Calculated properties

compound & symmetry & method & remark & heat of formation [eV per atom] \\
\hline
Pb$_7$Sn$_3$ & C2/m & vdW-DF-cx & doubtful: it includes the strain energy of another functional's geometry & -0.02 \\
BiInO3 & R3c & HSE06 hybrid DFT & doubtful: it includes the strain energy of another functional's geometry & -1.38 \\